DFT results

Within HSE06 hybrid DFT, Ag2S5Sb2 (space group P-1) is found to have a calculated bandgap of 1.10 eV.
Within HSE06 hybrid DFT, AgB2Cl8K (space group R-3) is found to have a calculated bandgap of 5.67 eV.
BiO8Sc2Te (space group Cmmm) was studied in r2SCAN meta-GGA, where its calculated bandgap equals 0.00 eV.
Ti3Ni4P4 (space group Immm) was studied in HSE06 hybrid DFT, where its calculated bandgap equals 0.00 eV.
Within r2SCAN meta-GGA, YZrZn6 (space group P-6m2) is found to have a calculated bandgap of 0.00 eV.
Mo6PaS8 (space group R-3) was studied in r2SCAN meta-GGA, where its calculated bandgap equals 0.45 eV.
CoKO2 (space group I-42d) was studied in HSE06 hybrid DFT, where its calculated bandgap equals 2.78 eV.
CsCuSe4 (space group P212121) was studied in HSE06 hybrid DFT, where its calculated bandgap equals 1.92 eV.
AuBiCaEu (space group F-43m) was studied in HSE06 hybrid DFT, where its calculated bandgap equals 0.14 eV.
Ba4La2Nb2O18Ti3 (space group R-3m) was studied in HSE06 hybrid DFT, where its calculated bandgap equals 3.83 eV.
monoclinic cerium tantalate was studied in r2SCAN+U, where its calculated bandgap equals 1.16 eV.
Within r2SCAN meta-GGA, Al4HfSc (space group F-43m) is found to have a calculated bandgap of 0.00 eV.
Within r2SCAN meta-GGA, CuGa2MnPd4 (space group P4/mmm) is found to have a calculated bandgap of 0.00 eV.
Within HSE06 hybrid DFT, Ba4CaCu2F28V4 (space group C2) is found to have a calculated bandgap of 2.03 eV.
PrO(NO3) (space group Aem2) was studied in r2SCAN+rVV10 (remark: 4f levels left out), where its calculated bandgap equals 3.48 eV.
BeCrNaTe3 (space group Cmcm) was studied in r2SCAN+rVV10, where its calculated bandgap equals 0.00 eV.